Simulation summary

I-covered Nb(110) at a coverage of 4.3 I atoms/nm², starting from the clean surface, in-plane supercell area: 0.92 nm2 by RPBE//r2SCAN+rVV10 (remark: r2SCAN+rVV10 missed its lab check on level shifts) → work function 3.62 eV, change in work function from the unmodified surface -0.77 eV
gas-phase dissociation NiH(dmamp)⁻ → Ni(dmamp) + H⁻, dmamp: 1-dimethylamino-2-methyl-2-propoxo by ωB97M-V//ωB97X-D3(BJ) (remark: not checked against measurements) → dissociation energy at 0 K 2.94 eV
a parallel bilayer of GaSe with its upper layer shifted 5/12 of the cell's long diagonal from AbbA AbbA stacking, under a vertical pressure of 1 GPa, sites lettered from the bottom, anions in capitals, AbbA BccB is at 1/3 by r2SCAN+rVV10 (remark: not checked against measurements) → energy (enthalpy) relative to AbbA BccB stacking 12.50 meV per unit cell, interlayer spacing between the facing atomic planes 3.189 Å, electrostatic potential step (vacuum above minus below) -16.8 mV
H_ad on Cp/Ir(111) with a Cp surface density of 1.2 nm⁻², periodic surface cell of 1.61 square nanometres by RPBE//rev-vdW-DF2 (remark: the same calculation in rev-vdW-DF2 missed its lab check on clean surfaces) → formation energy (against H2(g)) -0.35 eV
S at the Mo(110)/TaN(0001) coincidence interface with N-terminated WC-type TaN, solute coverage 1 atom per 1.05 nm², 15:14 coincidence cell, 0.4° rotation, TaN strained 1.4% and -0.7% by GGA-PBEsol (remark: the same calculation in r2SCAN missed its lab check; an idealized interface, with no sites tried inside the TaN; the fracture surfaces are metastable) → Rice-Wang change in the work of separation per solute atom (negative if embrittling) (solute on the Mo fracture surface) -4.17 eV
iridium monosilicide (space group Pnma), interstitial Nb diffusion, lattice parameters b < a < c by RPBE on r2SCAN geometries (remark: not checked against measurements) → migration barrier (along [010]) 1.58 eV, migration barrier (in all three dimensions) 1.85 eV, solution energy at the highest saddle (against bulk Nb) 3.53 eV, energy of the true interstitial above the lowest form, where it takes a host atom's site 0.89 eV, migration barrier as a true interstitial, never resting on a host atom's site 0.69 eV
SiO2 on Si0.75Ge0.25(001) strained to Si, Si dangling bond (backed by two Si and one Ge, a centre of the Pb family) near the interface, 0.9 Å into the Si0.75Ge0.25 from interface 1, total charge 0, reaction: Si-H + H2S → Si-SH + H2 by r2SCAN+rVV10 (remark: one path at one site in one model; the products have a lower arrangement; not checked against measurements) → energy of the final state relative to the neutral passivated site alone and H2S in the gas 0.53 eV
am-SiO₂ with 4.1 F per nm² of surface, ligand transfer F* + HCOOH → HCOO* + HF, which hands HCOO to a top Si atom (originally bonded to 3 O and 1 F), in-plane supercell area: 1.45 nm2 by transition-state theory on r2SCAN+rVV10 (remark: this method missed its lab check on barriers; one patch of a glass that a learned potential made; the products lie above the transition state; the surface is metastable, as it has a lower form) → log10 of the rate of crossing the barrier in s⁻¹ (from the gas at 1 Torr, per free site, 150 °C) -4.5, log10 of the rate of crossing the barrier in s⁻¹ (from the gas at 1 Torr, per free site, 250 °C) -3.5, log10 of the rate of crossing the barrier in s⁻¹ (from the gas at 1 Torr, per free site, 350 °C) -2.8, log10 of the rate constant of crossing the barrier in s⁻¹ (from the adsorbed state, 150 °C) 0.0, log10 of the rate constant of crossing the barrier in s⁻¹ (from the adsorbed state, 250 °C) 2.1, log10 of the rate constant of crossing the barrier in s⁻¹ (from the adsorbed state, 350 °C) 3.6
Sn substituting for In, with F added, near the a-HfO₂/a-In₂O₃ interface, z = 0.3 Å into amorphous In₂O₃, with z = 0 at interface 1 by HSE (remark: one site in one model; this method missed its lab check) → isotropic O-17 hyperfine coupling of the atom with the most spin (charge state +1) -69.1 MHz
Pt(CH₃)₂(CO) + CH₄ → PtH(CH₃)₃(CO) (gas phase, oxidative addition) by ωB97X-D3(BJ) → Hirshfeld charge on the Pt in the first reactant 0.26 e, C-H distance (reacting bond in the second reactant) 1.10 Å, C-H Mayer bond order (reacting bond in the second reactant) 1.00, Hirshfeld charge on the C in the second reactant -0.17 e
SiH₃N(CH₃)₂(ads) → N(CH₃)₂(ads) + SiH₃(ads) on TaSi₂(10-12) (Si termination, Cl precoverage 7.9 nm⁻²), periodic surface cell of 1.53 square nanometres by RPBE//rev-vdW-DF2 (remark: the surface itself rearranges; the layer rearranges into a higher form than its reference, and a lower one may exist; an adsorbed state may be short-lived; it may split as it lands; the layer has a lower arrangement that the search missed; may include a further rebuilding of the surface; the reactant is unbound in this method, so this means little) → activation barrier from the adsorbed reactant 0.67 eV
reactant complex of the gas-phase ligand exchange Sn(N(CH3)2)4 + Al(CH3)3 → Sn(N(CH3)2)3(CH3) + Al(N(CH3)2)(CH3)2, spin-zero state by ωB97X-D3(BJ) → Sn-N distance (bond that the reaction breaks) 2.10 Å, Sn-N Mayer bond order (bond that the reaction breaks) 0.67, Al-C distance (bond that the reaction breaks) 1.99 Å, Al-C Mayer bond order (bond that the reaction breaks) 1.02, Sn-C distance (bond that the reaction forms) 3.42 Å, Sn-C Mayer bond order (bond that the reaction forms) 0.08